Calculated properties

Q: What does DFT (r2SCAN) give for rhombohedral Y₂Cu₂Se in R3̄m?
A: The interband ε_2 at 3 eV is 6.9 and the interband ε_2 at 5 eV is 5.2.

Q: What does DFT (r2SCAN) give for tetragonal Eu₂Sc₂Ge₂O in I4/mmm?
A: The interband ε_2 at 0.5 eV is 29, the interband ε_2 at 0.75 eV is 21, the interband ε_2 at 1 eV is 14, the interband ε_2 at 1.25 eV is 14, the interband ε_2 at 1.5 eV is 13 and the interband ε_2 at 2 eV is 14.

Task: estimate the DFT (r2SCAN) result for tetragonal MoMn₂GaN in P4/mmm.
Answer: interband ε_2 at 3 eV 14 and interband ε_2 at 5 eV 10

Q: What does DFT (r2SCAN) give for CaMg8Ga4 in I4/mmm?
A: The interband ε_2 at 3 eV is 9.0 and the interband ε_2 at 5 eV is 2.2.

Q: What does DFT (r2SCAN) give for rhombohedral Y₃Pt₈Cu in R3m?
A: The interband ε_2 at 0.5 eV is 76, the interband ε_2 at 0.75 eV is 53, the interband ε_2 at 1 eV is 39, the interband ε_2 at 1.25 eV is 27, the interband ε_2 at 1.5 eV is 20 and the interband ε_2 at 2 eV is 25.

Task: estimate the DFT (r2SCAN) result for orthorhombic EuNpN₃ in Imma.
Answer: interband ε_2 at 0.5 eV 17, interband ε_2 at 0.75 eV 4.2, interband ε_2 at 1 eV 4.9, interband ε_2 at 1.25 eV 3.3, interband ε_2 at 1.5 eV 3.3 and interband ε_2 at 2 eV 6.6

Task: estimate the DFT (r2SCAN) result for tetragonal Sc₂ZrZnC in P4/mmm.
Answer: interband ε_2 at 3 eV 12 and interband ε_2 at 5 eV 9.4

Task: estimate the DFT (r2SCAN) result for tetragonal Ni₂AuAl in P4/mmm.
Answer: interband ε_2 at 0.5 eV 17, interband ε_2 at 0.75 eV 38, interband ε_2 at 1 eV 75, interband ε_2 at 1.25 eV 67, interband ε_2 at 1.5 eV 41 and interband ε_2 at 2 eV 21

Task: estimate the r2SCAN+rVV10 result for monoclinic CsPdSe in C2/m.
Answer: interband ε_2 at 3 eV 2.1 and interband ε_2 at 5 eV 5.2

Q: What does DFT (r2SCAN) give for tetragonal CaBe₂Ge₂ in P4/nmm?
A: The interband ε_2 at 3 eV is 16 and the interband ε_2 at 5 eV is 10.

Q: What does r2SCAN+rVV10 give for cubic Fr₂TlCuBr₆ in Fm3̄m?
A: The interband ε_2 at 0.5 eV is 10, the interband ε_2 at 0.75 eV is 11, the interband ε_2 at 1 eV is 9.2, the interband ε_2 at 1.25 eV is 7.5, the interband ε_2 at 1.5 eV is 6.0 and the interband ε_2 at 2 eV is 0.81.

Q: What does DFT (r2SCAN) give for rhombohedral Nb₃Ru₄Ge in R3̄m?
A: The interband ε_2 at 0.5 eV is 65, the interband ε_2 at 0.75 eV is 54, the interband ε_2 at 1 eV is 36, the interband ε_2 at 1.25 eV is 33, the interband ε_2 at 1.5 eV is 31 and the interband ε_2 at 2 eV is 36.

Q: What does DFT (r2SCAN) give for monoclinic TiTa₃Mo in Cm?
A: The interband ε_2 at 3 eV is 17 and the interband ε_2 at 5 eV is 18.

Task: estimate the DFT (r2SCAN) result for L21-Ni₂TiAl.
Answer: interband ε_2 at 3 eV 22 and interband ε_2 at 5 eV 6.1

Q: What does DFT (r2SCAN) give for LaTcSiN in P4/nmm?
A: The interband ε_2 at 3 eV is 15 and the interband ε_2 at 5 eV is 6.6.

Task: estimate the DFT (r2SCAN) result for Sr2CaSiO in P4/mmm.
Answer: interband ε_2 at 3 eV 11 and interband ε_2 at 5 eV 3.7